Calculated properties

electron-impact ion-pair formation from gas-phase H2CS giving CH2⁺ and S⁻ | CCSD(T)//ωB97X-D3(BJ) (remark: not checked against measurements) | thermochemical threshold at 0 K: 13.86 eV
gas-phase dissociative ionization e⁻ + Sn(CH2SiMe3)Cl3 → Sn(CH2SiMe3)Cl2⁺ + Cl + 2 e⁻ | ωB97M-V//ωB97X-D3(BJ) (remark: not checked against measurements) | thermochemical threshold at 0 K: 11.08 eV
the gas-phase dissociative ionization e⁻ + SeOCl → SeCl + O⁺ + 2 e⁻ | PBE0-D3(BJ)//ωB97X-D3(BJ) (remark: not checked against measurements) | thermochemical threshold at 0 K: 17.77 eV
gas-phase dissociative electron attachment e⁻ + Mg(OH)(OEt) → Mg(OEt)⁻ + OH | B2GP-PLYP-D3(BJ)//ωB97X-D3(BJ) (remark: not checked against measurements) | thermochemical threshold at 0 K: 3.48 eV
gas-phase electron–YOCl collision process yielding the YCl⁺ fragment ion, a neutral O atom and 2 free electrons | ωB97M-V//ωB97X-D3(BJ) (remark: not checked against measurements) | thermochemical threshold at 0 K: 13.09 eV
gas-phase dissociative ionization e⁻ + SnCl2(NMe2)2 → SnCl(NMe2)2⁺ + Cl + 2 e⁻ | ωB97M-V//ωB97X-D3(BJ) (remark: not checked against measurements; a ground state's spin is unsure) | thermochemical threshold at 0 K: 10.67 eV
gas-phase ion-pair formation e⁻ + SiF4(NHMe2) → SiF3(NHMe2)⁺ + F⁻ + e⁻ | B2GP-PLYP-D3(BJ)//ωB97X-D3(BJ) (remark: not checked against measurements) | thermochemical threshold at 0 K: 8.38 eV
gas-phase ion-pair formation e⁻ + Ti(NH2)(NMe2) → Ti(NH2)⁺ + NMe2⁻ + e⁻ | r2SCAN-D4//ωB97X-D3(BJ) (remark: not checked against measurements; a structure keeps a stray imaginary mode) | thermochemical threshold at 0 K: 9.49 eV
gas-phase dissociative ionization e⁻ + P(iPr)Cl2 → P(iPr)Cl + Cl⁺ + 2 e⁻ | PBE0-D3(BJ)//ωB97X-D3(BJ) (remark: not checked against measurements) | thermochemical threshold at 0 K: 16.42 eV
gas-phase dissociative ionization e⁻ + GaHMe2 → GaHMe + CH3⁺ + 2 e⁻ | ωB97M-V//ωB97X-D3(BJ) (remark: not checked against measurements) | thermochemical threshold at 0 K: 12.97 eV
gas-phase reaction e + CuHF → CuH + F⁺ + 2e | r2SCAN-D4//ωB97X-D3(BJ) (remark: not checked against measurements) | thermochemical threshold at 0 K: 21.04 eV
electron-impact ion-pair formation from gas-phase MgH(OH) giving Mg(OH)⁺ and H⁻ | ωB97M-V//ωB97X-D3(BJ) (remark: not checked against measurements) | thermochemical threshold at 0 K: 9.65 eV
polar dissociation of an isolated ZnCl2(PH3) molecule to ZnCl2⁻ and PH3⁺ by electron impact | B2GP-PLYP-D3(BJ)//ωB97X-D3(BJ) (remark: not checked against measurements) | thermochemical threshold at 0 K: 9.05 eV
gas-phase dissociative electron attachment e⁻ + ZrMe2 → ZrMe⁻ + CH3 | r2SCAN-D4//ωB97X-D3(BJ) (remark: not checked against measurements; a ground state's spin is unsure) | thermochemical threshold at 0 K: 2.25 eV
the gas-phase ion-pair formation e⁻ + MoCl(OH) → Mo(OH)⁺ + Cl⁻ + e⁻ | r2SCAN-D4//ωB97X-D3(BJ) (remark: not checked against measurements) | thermochemical threshold at 0 K: 8.42 eV
gas-phase dissociative electron attachment e⁻ + CuCl(NCMe) → Cu(NCMe) + Cl⁻, NCMe: acetonitrile | B2GP-PLYP-D3(BJ)//ωB97X-D3(BJ) (remark: not checked against measurements) | thermochemical threshold at 0 K: 1.63 eV